Crystal; Symmetry; System; Functional; Remark; Isotropic ²⁷Al HFCC [MHz]; ²⁷Al dipolar hyperfine coupling b (A∥ = a_iso + 2b) [MHz]
alpha-Al2O3; -; Ru_i center, charge 0, spin 1, about S6 symmetry, nucleus: Al with 6 O at 1.84 to 1.98 Å, 3.69 Å from the atom with the most spin, mean of 6 alike; r2SCAN on HSE06 geometries; "the ground state is unsure; the isotropic part lacks core polarization"; 3.70; 0.49
wurtzite AlN; P63mc; B on Al's site next to Zr on Al's site, charge 0, spin 1/2, about C1 symmetry, nucleus: Al with 4 N at 1.87 to 1.94 Å, 2.89 Å from the atom with the most spin; HSE06 hybrid DFT; the isotropic part lacks core polarization; -3.39; 2.61
ordered Hf0.5Zr0.5O2; Pc, monoclinic; nearest-neighbor Al_Zr–Ti_Hf pair, polar orthorhombic phase, Hf and Zr in alternate (001) planes, charge -2, spin 1/2, about C1 symmetry, nucleus: Al with 6 O at 1.91 to 2.12 Å, part of the defect, 4.11 Å from the atom with the most spin; HSE06 hybrid DFT; the isotropic part lacks core polarization; 0.27; 0.30
hexagonal La2O3; P-3m1, trigonal; nearest-neighbor Al_La–V_O pair, charge +1, spin 1/2, on the O site with 6 La at a mean 2.73 Å, about Cs symmetry, nucleus: Al with 4 O at 1.80 to 1.81 Å, part of the defect, 6.01 Å from the atom with the most spin; DD-PBE0 on HSE06 geometries; the isotropic part lacks core polarization; -2.30; 0.29
tetragonal TiSrO3; I4/mcm, tetragonal; nearest-neighbor Al_Ti–F_O pair, charge +1, spin 1/2, on the O site with 4 Sr and 2 Ti at a mean 2.49 Å, about C1 symmetry, nucleus: Al with 5 O at 1.87 to 1.88 Å and 1 F at 2.00 Å, part of the defect, 1.87 Å from the atom with the most spin; DD-PBE0 on HSE06 geometries; "some of the distortion may be the host's own; the isotropic part lacks core polarization"; -25.1; -0.61